DFT results

hydroxylated bixbyite In2O3(111), with 3.4 bridging OH per nm², reaction OH* + aniline → NHPh* + H2O (surface group's replacement), 1.78 nm² cell
functional: r²SCAN+rVV10
remark: the product isn't quite the equation's
product-state bond length of the newly formed In–N bond: 2.16 angstrom